## wurtzite Al0.67Sc0.33N in which Be replaces 2.08% of the cations and O replaces 2.08% of the anions, fully relaxed, single Al31Sc16BeN47O SQS
LDA results
remark: the same calculation in r2SCAN+rVV10 missed its lab check
electromechanical coupling coefficient k_t²: 28.0 %

## wurtzite AlN doped with 16.7% B on the cation sites, (0001) epitaxial film, -1% biaxial strain, alloy modeled by one Al40B8N48 SQS
PBEsol results
remark: the same calculation in r2SCAN+rVV10 missed its lab check; functionals disagree widely
electromechanical coupling coefficient k_t²: 2.9 %

## wurtzite BeO doped with 41.7% Zn on the cation sites, fully relaxed, single Be28Zn20O48 SQS
HSE06 results
remark: not checked against measurements
electromechanical coupling coefficient k_t²: 2.5 %

## wurtzite GaN with Sc on 50% of the cation sites, (0001) film at +1% biaxial strain, one quasi-random Ga24Sc24N48 cell
LDA results
remark: not checked against measurements
electromechanical coupling coefficient k_t²: 38.8 %

## (Na, Y)-codoped w-ZnO with Na on 8.33% and Y on 8.33% of cation sites, fully relaxed, single Zn40Na4Y4O48 SQS
HSE06 results
remark: not checked against measurements
electromechanical coupling coefficient k_t²: 11.6 %

## (Mg, W)-codoped w-GaN with Mg on 25% and W on 8.33% of cation sites, fully relaxed, single Ga32Mg12W4N48 SQS
r2SCAN results
remark: not checked against measurements
electromechanical coupling coefficient k_t²: 2.8 %

## indium-doped wurtzite AlN (16.7% of cation sites) with dopants only in alternate basal planes, no external stress, supercell composition Al40In8N48
PBEsol results
remark: the same calculation in r2SCAN+rVV10 missed its lab check
electromechanical coupling coefficient k_t²: 5.6 %

## wurtzite GaN in which Mg replaces 2.08% of the cations and O replaces 2.08% of the anions, fully relaxed, single Ga47MgN47O SQS
HSE06 results
remark: not checked against measurements
electromechanical coupling coefficient k_t²: 1.7 %

## (Ca, Ti)-codoped w-Al0.67Sc0.33N with Ca on 2.08% and Ti on 2.08% of cation sites, fully relaxed, single Al30Sc16TiCaN48 SQS
HSE06 results
remark: the same calculation in r2SCAN+rVV10 missed its lab check
electromechanical coupling coefficient k_t²: 23.0 %

## wurtzite GaN doped with 16.7% In on the cation sites, (0001) epitaxial film, -2% biaxial strain, alloy modeled by one Ga40In8N48 SQS
PBEsol results
remark: not checked against measurements
electromechanical coupling coefficient k_t²: 0.9 %

## wurtzite AlN with Lu on 16.7% of the cation sites, (0001) film at +3% biaxial strain, one quasi-random Al40Lu8N48 cell
r2SCAN results
remark: the same calculation in r2SCAN+rVV10 missed its lab check
electromechanical coupling coefficient k_t²: 20.5 %

## (Zn, Hf)-codoped w-AlN with Zn on 8.33% and Hf on 8.33% of cation sites, (0001) epitaxial film, +3% biaxial strain, alloy modeled by one Al40Zn4Hf4N48 SQS
PBEsol results
remark: the same calculation in r2SCAN+rVV10 missed its lab check
electromechanical coupling coefficient k_t²: 22.4 %

## (Zn, Hf)-codoped w-GaN with Zn on 8.33% and Hf on 8.33% of cation sites, fully relaxed, single Ga40Zn4Hf4N48 SQS
PBEsol results
remark: not checked against measurements
electromechanical coupling coefficient k_t²: 3.5 %

## Zr-substituted wurtzite AlN (cation-site fraction 6.25%) with compensating cation vacancies (cation-site fraction 2.08%), (0001) epitaxial film, +3% biaxial strain, alloy modeled by one Al44Zr3N48 SQS
r2SCAN results
remark: the same calculation in r2SCAN+rVV10 missed its lab check
electromechanical coupling coefficient k_t²: 21.6 %

## wurtzite GaN doped with 33.3% In on the cation sites, fully relaxed, single Ga32In16N48 SQS
r2SCAN+rVV10 results
remark: not checked against measurements
electromechanical coupling coefficient k_t²: 2.7 %

## Ge-substituted wurtzite Al0.75Sc0.25N (cation-site fraction 12.5%) with compensating cation vacancies (cation-site fraction 4.17%), fully relaxed, single Al28Sc12Ge6N48 SQS
r2SCAN+rVV10 results
remark: this method missed its lab check
electromechanical coupling coefficient k_t²: 12.7 %

## wurtzite GaN doped with 16.7% La on the cation sites, (0001) epitaxial film, +1% biaxial strain, alloy modeled by one Ga40La8N48 SQS
LDA results
remark: not checked against measurements
electromechanical coupling coefficient k_t²: 3.5 %

## wurtzite AlN doped with 4.17% Yb on the cation sites, fully relaxed, single Al46Yb2N48 SQS
PBEsol results
remark: the same calculation in r2SCAN+rVV10 missed its lab check
electromechanical coupling coefficient k_t²: 8.5 %

## (Ca, Zr)-codoped w-AlN with Ca on 25% and Zr on 25% of cation sites, fully relaxed, single Al24Ca12Zr12N48 SQS
HSE06 results
remark: the same calculation in r2SCAN+rVV10 missed its lab check
electromechanical coupling coefficient k_t²: 28.2 %

## wurtzite AlN with B on 4.17% of the cation sites, (0001) film at +2% biaxial strain, one quasi-random Al46B2N48 cell
r2SCAN+rVV10 results
remark: this method missed its lab check
electromechanical coupling coefficient k_t²: 11.1 %

## wurtzite Ga0.75Sc0.25N doped with 4.17% In on the cation sites, fully relaxed, single Ga34Sc12In2N48 SQS
r2SCAN results
remark: not checked against measurements
electromechanical coupling coefficient k_t²: 6.5 %

## wurtzite AlN doped with 33.3% In on the cation sites, (0001) epitaxial film, +2% biaxial strain, alloy modeled by one Al32In16N48 SQS
PBEsol results
remark: the same calculation in r2SCAN+rVV10 missed its lab check
electromechanical coupling coefficient k_t²: 9.0 %

## (Ca, Si)-codoped w-AlN with Ca on 16.7% and Si on 16.7% of cation sites, (0001) epitaxial film, +3% biaxial strain, alloy modeled by one Al32Ca8Si8N48 SQS
r2SCAN+rVV10 results
remark: this method missed its lab check
electromechanical coupling coefficient k_t²: 10.8 %

## wurtzite Al0.75Sc0.25N in which Be replaces 4.17% of the cations and O replaces 4.17% of the anions, fully relaxed, single Al34Sc12Be2N46O2 SQS
r2SCAN+rVV10 results
remark: this method missed its lab check
electromechanical coupling coefficient k_t²: 17.1 %

## (Mg, Ta)-codoped w-AlN with Mg on 25% and Ta on 12.5% of cation sites, (0001) epitaxial film, -3% biaxial strain, alloy modeled by one Al30Mg12Ta6N48 SQS
r2SCAN+rVV10 results
remark: this method missed its lab check
electromechanical coupling coefficient k_t²: 5.3 %

## wurtzite AlN doped with 16.7% Lu on the cation sites, fully relaxed, single Al40Lu8N48 SQS
r2SCAN+rVV10 results
remark: this method missed its lab check
electromechanical coupling coefficient k_t²: 11.1 %

## wurtzite AlN doped with 8.33% Y on the cation sites, (0001) epitaxial film, +1% biaxial strain, alloy modeled by one Al44Y4N48 SQS
r2SCAN+rVV10 results
remark: this method missed its lab check
electromechanical coupling coefficient k_t²: 11.3 %

## (Ca, V)-codoped w-AlN with Ca on 8.33% and V on 4.17% of cation sites, fully relaxed, single Al42Ca4V2N48 SQS
PBEsol results
remark: the same calculation in r2SCAN+rVV10 missed its lab check
electromechanical coupling coefficient k_t²: 9.0 %

## wurtzite Ga0.75Sc0.25N with B on 12.5% of the cation sites, stress-free, one quasi-random Ga30Sc12B6N48 cell
r2SCAN results
remark: not checked against measurements
electromechanical coupling coefficient k_t²: 11.4 %

## wurtzite AlN in which Be replaces 2.08% of the cations and O replaces 2.08% of the anions, fully relaxed, single Al47BeN47O SQS
PBEsol results
remark: the same calculation in r2SCAN+rVV10 missed its lab check
electromechanical coupling coefficient k_t²: 7.8 %

## wurtzite GaN with Zn on 16.7% of the cation sites and Ti on 16.7% of the cation sites, (0001) film at +2% biaxial strain, one quasi-random Ga32Zn8Ti8N48 cell
PBEsol results
remark: not checked against measurements
electromechanical coupling coefficient k_t²: 5.3 %

## (Sr, Ti)-codoped w-GaN with Sr on 8.33% and Ti on 8.33% of cation sites, fully relaxed, single Ga40Sr4Ti4N48 SQS
r2SCAN+rVV10 results
remark: not checked against measurements
electromechanical coupling coefficient k_t²: 1.9 %